DFT results

an extra Tl atom in porous organosilicate glass (SiCOH) with two methyl groups to three Si (Fermi level at mid-gap) was studied in PBEsol on r²SCAN geometries (remark: not checked against measurements; the glass is a bond-switching model), where its most stable charge state equals 1 e.